[RPBE//rev-vdW-DF2] SiH3SiH2SiH2 adsorbed on Co/Si-terminated CoSi(100) precovered with 3.4 CH2CHCH2 per nm², 1.17 nm² cell (remark: the same calculation in rev-vdW-DF2 missed its lab check on clean surfaces; the layer rearranges into a higher form than its reference, and a lower one may exist; an adsorbate has partly split; an adsorbed state may be short-lived): E_ads − E_ads(clean surface), positive if weaker = 2.71 eV
[BEEF-vdW on rescaled rev-vdW-DF2 geometries] a layer of atomic H on the Al-terminated NiAl(100) surface, 10.6 H atoms/nm² (remark: the same calculation in rev-vdW-DF2 missed its lab check on pure metals; the clean slab may be magnetic): average H binding energy per atom relative to gas-phase ½ H₂, negative when exothermic = -0.25 eV